Simulation summary

r2SCAN gives a (112)-oriented surface of AlNdSrGeO6 (C2/c) a surface energy σ of 1.51 J/m^2.
HSE06 gives B3As2O6F3 (R-3c) a volume of 16.8 Å3/atom.